Simulation summary

PBEsol gives a neutral vanadium antisite on the Si site (next to 5 Si, 2 Ti and 3 V) in Ti$_2$VSi$_6$ (C222, #21) (36-atom cell) a density of states within about 0.4 eV of the Fermi level of 0.439 states/eV per atom.
r2SCAN gives a neutral Ga vacancy in Pt$_2$CuGa (P4/mmm, #123) (32-atom cell, from the pure elements) a formation energy of 2.44 eV.
r2SCAN gives a neutral Pt-on-Mo antisite in W2Mo2Ir3Pt (Pmm2) (32-atom cell) a mean outward shift of the defect site's first shell of neighbours of 0.007 Å and a largest shift of a host atom of 0.040 Å.
PBEsol gives substitutional Al on the Ni site (site 2 of 4) in Ni$_7$Zn$_3$ (C2/m, #12) (7.14% Al) a density of states within about 0.4 eV of the Fermi level of 1.003 states/eV per atom, a spin polarisation near the Fermi level of -7.05 %, a net spin moment of the cell of 0.826 μB and a largest spin moment on one atom of 0.109 μB.
PBEsol gives a neutral C antisite on the Ge site (site 3 of 3) in Si$_7$C$_2$Ge$_5$ (C2, #5) (56-atom cell, from the pure elements) a formation energy of 1.68 eV.
optPBE-vdW predicts that LaPrLi$_2$In$_{10}$ (I4/mmm, #139) has a density of states within about 0.4 eV of the Fermi level of 0.679 states/eV per atom, a spin polarisation near the Fermi level of 35.29 % and a largest spin moment on one atom of 2.089 μB.
HSE06 gives a (001)-oriented surface of K2NiF4-type calcium orthosilicate (5.8 Å film) a surface energy of 0.80 J/m².
HSE06 gives a neutral Ti vacancy in a sheet of Hf$_2$TiSe$_6$ (36-atom cell) a computed widest gap near the Fermi level of 0.788 eV.
r2SCAN predicts that ZrIrPdAl (F$\bar{4}$3m, #216) has a formation energy of -0.93 eV per atom.
PET-OMat-S+D3(BJ) (machine-learned potential) predicts that substitutional Se on the Sb site in SrCdSbBr (R$\bar{3}$m, #166) (1 in 8) has a substitution energy of -0.81 eV.
r2SCAN gives CaTi$_2$O$_5$ (P$\bar{1}$, #2) a formation energy of -3.40 eV per atom.
HSE06 gives a neutral B interstitial in ScV2B6 (P6/mmm) (27-atom cell, from the pure elements) (remark: doubtful: it includes the strain energy of another functional's geometry) a formation energy of 3.57 eV.
r2SCAN+SOC predicts that TaTi$_2$C$_3$ (P$\bar{3}$m1, #164) has a density of states within about 0.2 eV of the Fermi level of 0.243 states/eV per atom.
PBEsol predicts that Ca$_2$MnO$_3$ (P$\bar{3}$m1, #164) has a largest spin moment on one atom of 4.424 μB.
HISS gives BaRh2Zn (R-3m) a density of states within about 0.4 eV of the Fermi level of 0.299 states/eV per atom.
r2SCAN+D3(BJ)-ATM predicts that a neutral N-on-C antisite (next to 3 Hf and 3 V) in Hf5VC2N4 (P3m1) (48-atom cell) (remark: doubtful) has a spin polarisation near the Fermi level of -0.22 %, a net spin moment of the cell of 1.141 μB and a largest spin moment on one atom of 1.457 μB.
rMS-RPBEl gives Y$_2$O$_2$Cl$_5$ (Cmmm, #65) a density of states within about 0.4 eV of the Fermi level of 1.548 states/eV per atom.
PBEsol predicts that NaBa$_4$Ta$_3$O$_{12}$ (Im$\bar{3}$m, #229) has a mean electronic relative permittivity of 4.821, a long-wavelength refractive index (mean over directions) of 2.196 and a birefringence (extraordinary less ordinary index) of 0.000.
r2SCAN gives Pb4SSeTe2 (No. 47) a volume of 31.7 Å³ per atom.
optB88-vdW gives a (100)-oriented surface of NbZnGa (P4/nmm, #129) (9.2 Å film) (remark: doubtful: it includes the strain energy of another functional's geometry) a surface energy of 2.08 J/m².
PET-OMat-S (machine-learned potential) predicts that Ta4Mo3WN4 (I4mm) has a volume of 12.6 Å³ per atom.
LDA gives a (10$\bar{1}$1)-oriented surface of ilmenite-type calcium metastannate (13.6 Å film) a computed smallest direct gap of 2.195 eV.
PBEsol gives a neutral native Si interstitial in Sc$_8$Si$_3$Te$_4$Se (R$\bar{3}$m, #166) (32-atom cell) a density of states within about 0.4 eV of the Fermi level of 0.421 states/eV per atom.
r2SCAN gives Ba$_2$IrNiZn$_6$ (R$\bar{3}$m, #166) a density of states within about 0.2 eV of the Fermi level of 0.281 states/eV per atom.
HSE06 gives HfZrTa$_4$Mo$_2$C$_6$ (Pm, #6) a volume of 12.3 Å³ per atom.
r2SCAN gives a neutral Ar interstitial defect in ScIrBi (F$\bar{4}$3m, #216) (24-atom cell) a largest shift of a host atom of 0.158 Å.
SevenNet-l3i5 (machine-learned potential) gives Sr$_4$Cu$_4$SbAs$_3$ (I4mm, #107) a formation energy of -0.69 eV per atom.
PBEsol predicts that a (100)-oriented surface of NaCdPS$_4$ (I$\bar{4}$, #82) (9.6 Å film) has an ionization potential of 5.86 eV.
MACE-MPA-0 (machine-learned potential) gives the (110) surface of Hf2ZrCoCu2Al3 (Amm2) (7.5 Å film) a surface energy of 2.04 J/m².
HSE06 gives a neutral Ti vacancy (6-fold site) in Ti$_{10}$NiSnSb$_4$ (C2, #5) (32-atom cell) a density of states within about 0.4 eV of the Fermi level of 0.684 states/eV per atom.
r2SCAN+D4 predicts that a nanosheet of Ga$_2$SeS (P2/m, #10) (1 layer) (remark: doubtful) has a hole mass (harmonic mean over directions) of 3.241 m_e.
r2SCAN predicts that the (010) surface of Rb2Na3Br5 (C2/m) (6.7 Å film) has a surface energy of 0.27 J/m².